1. Si88H12 glass (mass density 2.258 g cm⁻³): r²SCAN+rVV10 (remark: a learned potential made the glass) c_v (harmonic, 500 K) 0.880 J g⁻¹ K⁻¹, c_v (harmonic, 600 K) 0.908 J g⁻¹ K⁻¹
2. amorphous Nb93La7 oxide: r²SCAN+rVV10 (remark: a learned potential made the glass) c_v (harmonic, 100 K) 0.200 J g⁻¹ K⁻¹, c_v (harmonic, 150 K) 0.299 J g⁻¹ K⁻¹, c_v (harmonic, 200 K) 0.374 J g⁻¹ K⁻¹, c_v (harmonic, 250 K) 0.431 J g⁻¹ K⁻¹, c_v (harmonic, 300 K) 0.473 J g⁻¹ K⁻¹, c_v (harmonic, 400 K) 0.528 J g⁻¹ K⁻¹
3. amorphous Ge47S29Te24: r²SCAN+rVV10 (remark: a learned potential made the glass) c_v (harmonic, 100 K) 0.223 J g⁻¹ K⁻¹, c_v (harmonic, 150 K) 0.270 J g⁻¹ K⁻¹, c_v (harmonic, 200 K) 0.294 J g⁻¹ K⁻¹, c_v (harmonic, 250 K) 0.308 J g⁻¹ K⁻¹, c_v (harmonic, 300 K) 0.316 J g⁻¹ K⁻¹, c_v (harmonic, 400 K) 0.325 J g⁻¹ K⁻¹
4. amorphous B59N30H11 at 1.821 g/cm³: r²SCAN+rVV10 (remark: a learned potential made the glass) c_v (harmonic, 100 K) 0.211 J g⁻¹ K⁻¹, c_v (harmonic, 150 K) 0.401 J g⁻¹ K⁻¹, c_v (harmonic, 200 K) 0.608 J g⁻¹ K⁻¹, c_v (harmonic, 250 K) 0.811 J g⁻¹ K⁻¹, c_v (harmonic, 300 K) 0.999 J g⁻¹ K⁻¹, c_v (harmonic, 400 K) 1.31 J g⁻¹ K⁻¹
5. (Al2O3)0.66(La2O3)0.34 glass: r²SCAN+rVV10 (remark: a learned potential made the glass) c_v (harmonic, 100 K) 0.192 J g⁻¹ K⁻¹, c_v (harmonic, 150 K) 0.295 J g⁻¹ K⁻¹, c_v (harmonic, 200 K) 0.380 J g⁻¹ K⁻¹, c_v (harmonic, 250 K) 0.446 J g⁻¹ K⁻¹, c_v (harmonic, 300 K) 0.497 J g⁻¹ K⁻¹, c_v (harmonic, 400 K) 0.565 J g⁻¹ K⁻¹
6. amorphous W50B40Ti10: r2SCAN (remark: a learned potential made the glass) c_v (harmonic, 100 K) 0.104 J g⁻¹ K⁻¹, c_v (harmonic, 150 K) 0.139 J g⁻¹ K⁻¹, c_v (harmonic, 200 K) 0.164 J g⁻¹ K⁻¹, c_v (harmonic, 250 K) 0.183 J g⁻¹ K⁻¹, c_v (harmonic, 300 K) 0.197 J g⁻¹ K⁻¹, c_v (harmonic, 400 K) 0.214 J g⁻¹ K⁻¹
7. ZnO–SnO2–In2O3 glass (65.6 mol% ZnO, 31.8 mol% SnO2, 2.6 mol% In2O3): r²SCAN+rVV10 (remark: a learned potential made the glass) c_v (harmonic, 500 K) 0.501 J g⁻¹ K⁻¹, c_v (harmonic, 600 K) 0.515 J g⁻¹ K⁻¹
8. Al0.6Y0.26Si0.14O0.92N0.433 glass: r²SCAN+rVV10 (remark: a learned potential made the glass) c_v (harmonic, 500 K) 0.772 J g⁻¹ K⁻¹, c_v (harmonic, 600 K) 0.811 J g⁻¹ K⁻¹